Q: What does DFT-PBE give for Ni (Fm-3m) (+0.75% shear strain between [110] and [001])?
A: The net moment is 0.62 μB per atom.
Measurements on unstrained Ni (fcc, Fm-3m) find a saturation moment per atom of 0.62 μB.

Q: What does HSE06@PBE give for GeSiN2O (P21) (under biaxial strain of +0.75% in the (010) plane)?
A: The calculated smallest direct gap is 5.292 eV.

Task: estimate the DFT (LDA) result for RuAl2 (P-3m1) (same cell size and shape as CoAl2).
Answer: density of states within about 0.2 eV of the Fermi level 0.585 states/eV per atom and mean Fermi velocity 5.090 10⁵ m/s

Task: estimate the DFT-PBEsol result for YTiGe (P4/nmm).
Answer: density of states within about 0.2 eV of the Fermi level 1.067 states/eV per atom

Q: What does DFT-HSE06 give for a sheet of LiBiBr4?
A: The calculated smallest direct gap is 3.566 eV.

Task: estimate the GW (G0W0 from PBE) result for B1 BaO.
Answer: calculated smallest direct gap 3.114 eV
In the lab, BaO (Fm-3m) shows a smallest direct gap of 3.98 eV (NaCl type, single crystal, 2 K, direct gap at X point).

Q: What does bond-order (force field) give for ordered CdSe0.5Te0.5 (P3m1) (ε_biax = +1.6% in the (0001) plane, all other strains zero)?
A: The energy relative to the unstrained cell is 5.107 meV/atom and the mean in-plane stress, positive in tension is 1.583 GPa.

Task: estimate the DFT (LDA) result for YTaO4 (P-4m2).
Answer: lowest optical phonon at the zone centre (negative if imaginary) -151.6 cm⁻¹, mean electronic relative permittivity 5.960, long-wavelength refractive index (mean over directions) 2.441 and birefringence (extraordinary less ordinary index) -0.253

Q: What does DFT-PBEsol give for Cd2InGa3O8 (R-3m) (+2.4% biaxial strain in the (0001) plane, other dimensions held)?
A: The mean distance to the nearest neighbour is 2.077 Å, the shortest distance from Cd to its first shell of neighbours is 2.194 Å and the longest distance from Cd to its first shell of neighbours is 2.213 Å.

Task: estimate the DFT-PBEsol result for HfSn3O8 (Cmmm) (pressure: 1.5 GPa).
Answer: volume 10.8 Å³ per atom

Q: What does DFT-PBE give for Dy5NiPb3 (P63/mcm) (remark: 4f levels left out)?
A: The calculated gap between filled and empty bands at the mesh's k-points, which can be wider than the band gap (0 if under 0.1 eV) is 0.00 eV.

Q: What does GFN1-xTB (tight binding) give for TaMo3S8 (Imm2) (remark: doubtful: it relaxed to a cell whose proportions differ from the given one's by over 8%)?
A: The lowest optical phonon at the zone centre (negative if imaginary) is 20.18 cm⁻¹.

Task: estimate the DFT-r2SCAN result for PdIn (P3m1).
Answer: calculated band gap 0.00 eV
As measured, PdIn (B2, Pm-3m) has a band gap of 0 eV (a metal, no gap).

Task: estimate the DFT-PBEsol result for PbTiO2S (P4mm).
Answer: energy of formation -1.92 eV per atom

Task: estimate the DFT (LDA) result for Li2TaNbO6 (R3) (remark: doubtful: it includes the strain energy of another functional's geometry).
Answer: energy of formation -2.96 eV per atom

Task: estimate the DFT (LDA) result for MgSnAs2 (R3m) (uniaxial strain ∥ [0001]: +3%) (remark: doubtful).
Answer: density of states within about 0.2 eV of the Fermi level 0.117 states/eV per atom